According to PBEsol on r2SCAN+rVV10 geometries, a freestanding ZnO thin film with (10-10) orientation and 6 cation layers derived from the wurtzite structure (P63mc) (dopants in the second cation layer: 1 Be for Zn in a bare 2×1 cell of 34 Å²) (remark: the same calculation in r2SCAN+rVV10 missed its lab check) has a segregation energy from the film's middle (negative if favorable) of -0.039 eV per Be.